Simulation summary

bare Ta(110), surface Ta atom (bonded to 10 Ta, and to Hf of the adsorbate; 0.1 Å below the adsorbate-free surface's top heavy atom) beside the adsorbed product of the step Hf(NMe2)4 → Hf(NMe2)3* + NMe2*, coverage 0.81 per nm² by r²SCAN ΔSCF on r²SCAN+rVV10 geometries (remark: its lab check passed, but had no case like this; the product may have lower forms) => EB(Ta 4f7/2) (EF = 0, calibrated to one experimental line) 21.71 eV, binding energy offset of the tantalum 4f7/2 photoemission peak from the substrate's own peak 0.14 eV, initial-state component of the Ta 4f7/2 binding energy shift with respect to the substrate line 0.16 eV, final-state (screening) contribution to the Ta 4f7/2 binding energy shift from the substrate line -0.02 eV
bare β-Si3N4 (0001) surface, Ta atom (in C10H29N5Ta; bonded to 5 N, and to N of the surface) of reacted Ta(NMe2)5 (split into C8H23N4Ta (on N and Si), H (on N) and C2H6N (on Si)), areal coverage of 0.67 per square nanometer by HSE06 ΔSCF on r²SCAN+rVV10 geometries (remark: its lab check passed, but had no case like this; the surface is metastable, as it has a lower form; its calibration, in a metal, may not carry over; other products may be lower; less sure for a transition metal in a compound) => Ta 4f7/2 BE (vs. E_vac of the adsorbate-free surface, one-point calibration to experiment) 31.39 eV
bare cubic TaN(100), distorted, surface Ta atom (bonded to 5 N, and to Pt of the adsorbate; 0.5 Å below the adsorbate-free surface's top heavy atom) beside intact adsorbed Pt(MeCp)Me3, coverage 0.65 per nm² by PBEsol ΔSCF on r²SCAN+rVV10 geometries (remark: its lab check passed, but had no case like this; the thin slab distorts; the surface is metastable, as it has a lower form; partly dissociated, with a bond stretched by over 18%; the slab is probably too thin, so it may be 0.4 eV off; its calibration, in a metal, may not carry over) => EB(Ta 4f7/2) (EF = 0, calibrated to one experimental line) 23.92 eV